Calculated properties

Within r²SCAN+rVV10, an M-phase (P21/c) HfO<sub>2</sub> (111) film with 5 layers of metal ions and vacuum on both sides (peroxo groups on both surfaces from 4 additional O per 49 Å² on each) (remark: not checked against measurements) is found to have a ⟨d<sub>bond</sub>⟩ in cation layer 1 from the surface (both faces averaged) of 2.135 Å, a ⟨d<sub>bond</sub>⟩ in cation layer 2 from the surface (both faces averaged) of 2.120 Å and a ⟨d<sub>bond</sub>⟩ in cation layer 3 from the surface (both faces averaged) of 2.123 Å.
a t-Hf<sub>0.5</sub>Zr<sub>0.5</sub>O<sub>2</sub> (101) slab in vacuum (P42/nmc, 5 cation layers) (Miller indices referred to a 3.6 × 3.6 × 5.2 Å cell, alternating Hf and Zr planes, 1 HCl adsorbed per 45 Å² cell on each surface) was studied in r²SCAN+rVV10 (remark: not checked against measurements), where its ⟨d<sub>bond</sub>⟩ in cation layer 1 from the surface (both faces averaged) equals 2.149 Å, its ⟨d<sub>bond</sub>⟩ in cation layer 2 from the surface (both faces averaged) equals 2.151 Å and its ⟨d<sub>bond</sub>⟩ in cation layer 3 from the surface (both faces averaged) equals 2.154 Å.
an M-phase (P21/c) ZrO<sub>2</sub> (011) film with 8 layers of metal ions and vacuum on both sides (with 4 adsorbed H<sub>2</sub>O per face in a 38 Å² surface unit cell) was studied in r²SCAN+rVV10 (remark: not checked against measurements), where its ⟨d<sub>bond</sub>⟩ in cation layer 1 from the surface (both faces averaged) equals 2.144 Å, its ⟨d<sub>bond</sub>⟩ in cation layer 2 from the surface (both faces averaged) equals 2.139 Å, its ⟨d<sub>bond</sub>⟩ in cation layer 3 from the surface (both faces averaged) equals 2.143 Å and its ⟨d<sub>bond</sub>⟩ in cation layer 4 from the surface (both faces averaged) equals 2.139 Å.